TlGeSbBr₆ (#149), neutral H interstitial defect (Hᵢ), 27-site supercell | GW (G₀W₀@r2SCAN) | computed maximum gap around the Fermi energy 3.139 eV | computed energy of the lowest unoccupied state relative to the highest occupied state 3.139 eV
ScSbSeTe₂ (#12), neutral Te vacancy (V_Te) (next to 3 Sb), 30-site supercell | LDA | electronic density of states near the Fermi level (within about 0.4 eV) 0.222 states/eV per atom
CaAg₂Zn₂(100) slab (#139), 4.2 Å thin film | HSE06 (remark: doubtful) | electronic density of states near the Fermi level (within about 0.2 eV) 0.387 states/eV per atom
BaZn2Si2 (I4/mmm), (100) surface, 4.4 Å film | HISS+SOC | electronic density of states near the Fermi level (within about 0.2 eV) 0.210 states/eV per atom